| formula | space group | case | expt. | method | effective mass of electrons [mₑ] |
|---|---|---|---|---|---|
| rock-salt RbI | Fm3̄m | - | electron mass 0.72 m_e (polaron mass, cyclotron resonance) | LDA | 0.30 |
| zinc-blende AlAs | - | uniaxial strain ε = +1% along [001] | unstrained AlAs (F-43m): electron mass 0.35 m_e (density-of-states, approximate) | PBEsol | 0.31 |
| KNa3I4 | Pm-3m | - | - | LDA | 0.27 |
| zinc-blende BN | - | +2% (110) biaxial strain | - | GFN1-xTB (tight binding) | 0.95 |